Q: What does PET-OMat-S (machine-learned potential) give for tin on the gold site in hexagonal NbAu₂ (P6/mmm) (1-in-18 replacement)?
A: The energy of substitution is 0.39 eV.

Q: What does PET-OMAD-S (machine-learned potential) give for hexagonal VMoN₂ (P-6m2)?
A: The formation enthalpy is -1.01 eV/atom.